DFT results

SmB₆O₈[B(OH)₃](OH)₅ (#2) was studied in r2SCAN+rVV10, where its average QTAIM atomic volume of Sm equals 14.7 Å3, its average QTAIM atomic volume of H equals 1.7 Å3, its average QTAIM atomic volume of B equals 1.3 Å3 and its average QTAIM atomic volume of O equals 15.2 Å3.